Simulation summary

compound; symmetry; system; theory; remark; result
alpha-quartz silica; -; Vac_Si defect, charge -3, spin 1/2, about C1 symmetry; r²SCAN on HSE06 geometries; HSE06, which gave the structure, may spread the hole too far; "total spin population on the O atoms 0.99 electrons; total spin population on the Si atoms 0.01 electrons"
cubic yttrium oxide; Ia-3; Vac_Y defect, charge 0, spin 1/2, on the Y site with 6 O at a mean 2.28 Å, about C2 symmetry; hybrid DFT (HSE06); -; "total spin population on the O atoms 1.00 electrons; total spin population on the Y atoms 0.00 electrons"
monoclinic zirconia; P21/c; Vac_Zr defect, charge -1, spin 1/2, about C1 symmetry; DD-PBE0 on HSE06 geometries; the state is in doubt; "total spin population on the O atoms 1.00 electrons; total spin population on the Zr atoms 0.00 electrons"
wurtzite ZnO; P63mc; interstitial O, charge +1, spin 1/2, about C1 symmetry; r²SCAN on HSE06 geometries; -; "total spin population on the O atoms 0.93 electrons; total spin population on the Zn atoms 0.07 electrons"
anatase titanium dioxide; I41/amd; Vac_Ti defect, charge -3, spin 1/2, about C2v symmetry; hybrid DFT (HSE06); this charge is never the stable one; "total spin population on the O atoms 1.06 electrons; total spin population on the Ti atoms -0.06 electrons"